HSE06 ΔSCF on r2SCAN+rVV10 geometries gives a C atom (bonded to 2 H and 2 C; level with the adsorbate-free surface's top heavy atom) of intact adsorbed BuSH on amorphous HfO2 with 6.7 OH per nm² (coverage 0.84 per nm²) (remark: its lab check passed, but had no case like this; one small patch, and a learned potential made the glass) a core-level C 1s binding energy (from the vacuum level of the adsorbate-free surface, calibrated to one measured line) of 289.40 eV. PBEsol ΔSCF on r2SCAN+rVV10 geometries gives a C atom (bonded to 3 H and Hf, and to Ru of the surface) of intact adsorbed HfCp2Me2 on 0.25 ML O(hcp)/Ru(0001)-(2×2) (surface concentration Γ = 0.99 nm⁻²) (remark: its lab check passed, but had no case like this; at best metastable, as a reacted form is lower) a core-level C 1s binding energy (from the Fermi level, calibrated to one measured line) of 284.04 eV. PBEsol ΔSCF on r2SCAN+rVV10 geometries predicts that a C atom (in C2H6HfO2; bonded to 3 H and O; 0.9 Å above the adsorbate-free surface's top heavy atom) of the adsorbed product of the step O-H* + O-Hf(OMe)3* → (O)2Hf(OMe)2* + MeOH (earlier: Hf(OMe)4 monomer binds at O-H and loses OMe as MeOH) on a-SiO2 (4.1 OH/nm²) (surface concentration Γ = 0.69 nm⁻²) (remark: its lab check passed, but had no case like this; one small patch, and a learned potential made the glass; the surface is metastable, as it has a lower form; the product may have lower forms) has a core-level C 1s binding energy (from the vacuum level of the adsorbate-free surface, calibrated to one measured line) of 292.49 eV. RPBE ΔSCF on r2SCAN+rVV10 geometries predicts that a C atom (in C2H5Zn; bonded to 2 H, C and Zn) of reacted ZnEt2 (split into C2H5Zn (on Mo) and C2H5 (on Mo)) on Mo(110) slab with a p(2×1) array of O adatoms in threefold-coordinated hollows (½ monolayer) (surface concentration Γ = 0.89 nm⁻²) (remark: its lab check passed, but had no case like this; other products may be lower) has a core-level C 1s binding energy (from the Fermi level, calibrated to one measured line) of 283.25 eV. PBEsol ΔSCF on r2SCAN+rVV10 geometries gives a C atom (bonded to 3 H and C; one of 2 alike) of intact adsorbed iPrOH on amorphous Al2O3 with 7.2 OH per nm² (coverage 0.90 per nm²) (remark: one small patch, and a learned potential made the glass; the surface is metastable, as it has a lower form) a core-level C 1s binding energy (from the vacuum level of the adsorbate-free surface, calibrated to one measured line) of 290.63 eV. HSE06 ΔSCF on r2SCAN+rVV10 geometries predicts that a C atom (in C5H9O2; bonded to H, O and 2 C) of reacted acetylacetone (enol) (turned into C5H9O2 (with H from the slab, on Si)) on H–Si(110) (one Si–H bond per top-layer atom) (surface concentration Γ = 0.80 nm⁻²) (remark: other products may be lower) has a core-level C 1s binding energy (from the vacuum level of the adsorbate-free surface, calibrated to one measured line) of 291.19 eV.